Computed values

With MS1, we obtain for trigonal Na3F2Cl (space group P-3m1) a mean electron effective mass of 0.55 m_e. With MN12-L, we obtain for Cu3VSSe3 (space group R3m) a mean electron effective mass of 1.97 m_e. Calculations on Rb2TlPO4 (space group I-42m) with HLE16 yield a mean electron effective mass of 3.02 m_e. With rSCAN, we obtain for tetragonal Al2AsSb (space group P-4m2) a mean electron effective mass of 0.18 m_e.